DFT results

Within HISS, an atomically thin sheet of monoclinic ordered HfS₁.₂Se₀.₈ in C2/m (1 monolayer) is found to have a theoretical lowest direct band-gap energy E_dir of 2.188 eV.